Simulation summary

A surface O atom (bonded to 3 Hf, and to Hf of the adsorbate; 1.4 Å below the adsorbate-free surface's top heavy atom) beside the adsorbed product of the step O-HfBr3* + H2O → O-HfBr2(OH)* + HBr (earlier: HfBr4 binds at O-H and loses Br as HBr) on HfO2(-111) (monoclinic, hydroxylated, 2.3 terminal OH nm⁻² + 2.3 bridging OH nm⁻²) (at a coverage of 0.76/nm²) was studied in r2SCAN on r2SCAN+rVV10 geometries (remark: the product may have lower forms), where its O Bader charge (ground state) equals -1.33 e and its Bader charge on O in the core-hole state, including the charge of the hole equals -0.82 e.